Calculated properties

Compound; Space group; Functional; Remark; Maximum zone-center phonon frequency (no LO-TO splitting) [1/cm]
SrSnZr2O6; R3, No. 146; MACE-MPA-0 (machine-learned potential); without LO-TO splitting; 599
ordered Cd0.6Zn0.4S0.2Te0.8; R3m, No. 160; PET-OMAD-S (machine-learned potential); without LO-TO splitting; 276